Formula & Symmetry & Functional & Computed band gap [eV] \\
\hline
Cu5GaO4 & P21/m & DFT-r2SCAN & 0.00 \\